First-principles data

Within r2SCAN, K2AgCl [Cmcm] is found to have a maximum distance from Cl to its first-shell neighbors of 3.239 Å.